Computed values

Within DFT (PBEsol), Sr2FeO4 (I4/mmm) is found to have a current weighted mean free path at 300 K of 5.4 nm and a currents spin polarisation towards the majority of 34 %.
Within DFT (PBEsol), GdAl3 (R-3m, #166) is found to have a current weighted mean free path at 300 K of 11 nm and a size of the currents spin polarisation of 0.0 %.
TlCrTe2 (P-3m1) was studied in DFT (PBEsol), where its current weighted mean free path at 300 K equals 4.5 nm and its size of the currents spin polarisation equals 0.0 %.
Co7Ir (Fm-3m) was studied in DFT (PBEsol), where its current weighted mean free path at 300 K equals 6.7 nm and its currents spin polarisation towards the majority equals 44 %.
LaCo2GeP (I4mm, #107) was studied in DFT (PBEsol), where its current weighted mean free path at 300 K equals 6.0 nm and its currents spin polarisation towards the majority equals -14 %.
Within DFT (PBEsol), L21 Co2NbGa is found to have a current weighted mean free path at 300 K of 6.5 nm and a currents spin polarisation towards the majority of 100 %.
Within DFT (PBEsol), Fe4Al3 (I4/mmm) is found to have a current weighted mean free path at 300 K of 4.9 nm and a size of the currents spin polarisation of 0.0 %.
Sr3MnN3 (P63/m, #176) was studied in DFT (PBEsol), where its current weighted mean free path at 300 K equals 4.6 nm and its currents spin polarisation towards the majority equals -35 %.
Mn5Ge3 (P63/mcm, #193) was studied in DFT (PBEsol), where its current weighted mean free path at 300 K equals 4.0 nm and its currents spin polarisation towards the majority equals 71 %.
Within DFT (PBEsol), NiPt (R-3m) is found to have a current weighted mean free path at 300 K of 26 nm and a currents spin polarisation towards the majority of 58 %.
Within DFT (PBEsol), L12 VPd3 is found to have a current weighted mean free path at 300 K of 3.0 nm and a size of the currents spin polarisation of 0.0 %.